Calculated properties

OFR2 predicts that fluorite-type LuH2 [Fm-3m] has an a-axis lattice constant of 4.963 Å. In experiments on it, a = 5.033 Å (fluorite type).

rVV10 gives hexagonal La2O3 [P-3m1] an isotropic shear modulus of 41.0 GPa, an E_iso of 110 GPa, an isotropic Poisson ratio ν of 0.342, an elastic stiffness coefficient c11 of 200 GPa, an elastic stiffness coefficient c12 of 120 GPa and an elastic stiffness coefficient c13 of 80.4 GPa.